We ran HSE06 on cubic MgPt<sub>6</sub>Ag (Fm-3m) (remark: doubtful) and found that its DOS near E<sub>F</sub> (about ±0.2 eV) is 0.684 states/eV per atom.

When trigonal MgYAu<sub>2</sub>Ga<sub>2</sub> (P-3m1) is calculated with r2SCAN+rVV10, the heat of formation is -0.68 eV atom⁻¹.